Calculated properties

[DFT (r2SCAN)] orthorhombic BaC8 (space group Fddd, no. 70): C11 = 664 GPa, C12 = 86.6 GPa, C13 = 6.4 GPa, C22 = 667 GPa, C23 = 9.8 GPa, C33 = 130 GPa
[DFT (r2SCAN)] Ta2V3Fe (space group R-3m): total DOS at the Fermi energy calculated with SOC = 0.81 per eV per atom, atomisation energy per atom including spin-orbit effects = 5.74 eV atom⁻¹
[DFT (r2SCAN)] tetragonal GeLi4MgRh2 (space group P-4m2, no. 115): minimum Li–Rh interatomic distance = 2.52 Å, minimum Rh–Ge interatomic distance = 2.52 Å, shortest Li–Li bond length = 2.56 Å, minimum Li–Mg interatomic distance = 2.69 Å
[DFT (r2SCAN)] monoclinic Ir5Ti6Zn (space group C2/m, no. 12): bulk modulus B_0 = 218 GPa
[r²SCAN+rVV10] Ba6AgI5 (space group C2/m): minimum Ag–Ba interatomic distance = 3.29 Å, minimum Ba–I interatomic distance = 3.48 Å
[hybrid DFT (HSE06)] monoclinic C11H17CoNO7S2 (space group C2/c, no. 15): theoretical lowest direct bandgap = 3.48 eV
[DFT (r2SCAN)] monoclinic C3N6Y2 (space group C2/m, no. 12): hole effective mass at 2° from the normal to the ab plane = 0.81 mₑ, m*_h,b = 3.4 mₑ, hole effective mass at 2° from the a axis = 18 mₑ
[DFT (r2SCAN)] monoclinic AsC2Se3Y6 (space group C2/m, no. 12): real permittivity ε′ at 633 nm = 9.4, imaginary part of the dielectric constant at a wavelength of 633 nm = 5.8
[DFT (r2SCAN)] orthorhombic MgRhSc2 (space group Immm, no. 71): ratio of absorption cross-section to particle volume for a small sphere suspended in water at wavelengths of 400 to 700 nm = 16 μm²/μm³, ratio of absorption cross-section to particle volume for a small sphere suspended in water at wavelengths of 700 to 1350 nm = 6.7 μm²/μm³
[DFT (r2SCAN)] BaLa5 (space group P4/mmm): ratio of absorption cross-section to particle volume for a small sphere suspended in water at wavelengths of 400 to 700 nm = 17 μm²/μm³, ratio of absorption cross-section to particle volume for a small sphere suspended in water at wavelengths of 700 to 1350 nm = 3.9 μm²/μm³
[DFT (r2SCAN)] orthorhombic Co2GaNi (space group Cmcm, no. 63): ΔE_f = -0.12 eV atom⁻¹
[r²SCAN + SOC] monoclinic CeClCsS2 (space group P2_1/m, no. 11): valence-band spin splitting Δ_v = 0.00 meV, valence-band spin-splitting strength α_v = 0.00 eV Å, spin splitting Δ_CB = 0.00 meV, k-linear conduction-band spin-splitting coefficient = 0.00 eV Å
[DFT (r2SCAN)] Sr2AgNpO6 (space group C2/m): m*_h,b = 1.3 mₑ, m*_h,∥c = 1.8 mₑ
[DFT (r2SCAN)] Pd8GaTe2 (space group Immm): bandgap calculated with spin–orbit coupling (SOC) = 0.00 eV
[r²SCAN+U] monoclinic F6Mn2Na4O7P2 (space group P2/c, no. 13): VB effective density of states at 300 K = 1.3e+21 cm^-3, separation of the two highest valence bands in the VBM spin channel = 0.00 eV, absolute energy difference between the majority- and minority-spin VBMs = 0.19 eV
[DFT (r2SCAN)] Nb12InSb3 (space group Pmmm): ratio of absorption cross-section to particle volume for a small sphere suspended in water at wavelengths of 400 to 700 nm = 10 μm²/μm³, ratio of absorption cross-section to particle volume for a small sphere suspended in water at wavelengths of 700 to 1350 nm = 3.9 μm²/μm³